r2SCAN predicts that rhombohedral Fe4Ni3H3 (R3, No. 146) has a net spin moment of 1.25 Bohr magnetons per atom.